First-principles data

crystal & symmetry & functional & density [g cm⁻³] & signed distance to the hull of all other phases (positive above) [meV per atom] & E$_{coh}$ per atom [eV/atom] & DOS(E$_{F}$) [per eV per atom] & measured \\
\hline
VN & I4/mmm & r²SCAN & 6.04 & 132 & 5.95 & 0.68 & VN (rock-salt, Fm-3m): cohesive energy = 6.25 eV per atom; VN (rocksalt, Fm-3m): density = 6.04 g/cm³ (X-ray density) \\